Computed values

crystal, symmetry, theory, remark, magnetic moment per atom [μ_B/atom]
PdSeS, "P21, #4", optB86b-vdW, -, 0.0
Mn2CrO6, "P42/mnm, #136", r2SCAN+U, -, 0.0
NbCoGe, "P4/nmm, #129", DFT-r2SCAN, -, 0.0
NaRh2AsO6, C2/m, DFT-r2SCAN, -, 0.0
PbBi2O4, "Cmcm, #63", r2SCAN+rVV10, -, 0.0
DyPtIn, "P-62m, #189", DFT-PBE, 4f moments left out, 0.0
Li3BaCuSe3, "R3m, #160", r2SCAN+rVV10, -, 0.0
RhPdAl2, "P4/mmm, #123", DFT-r2SCAN, -, 0.0